formula	symmetry	functional	remark	result
Al3InSb4	P3m1, trigonal	HSE06	without LO-TO splitting	top zone-centre optical mode 328 1/cm
In2Ni3Te2	R-3m, rhombohedral	HSE06	-	density of electronic states g(E) within roughly 0.2 eV on either side of the Fermi level 0.369 states/eV per atom
AlIn2N4Sc	Cmmm, orthorhombic	TM	-	theoretical band gap Eg 1.14 eV
LiCd2AlO4	I-42m	DD-r²SCANH	-	theoretical band gap Eg 4.11 eV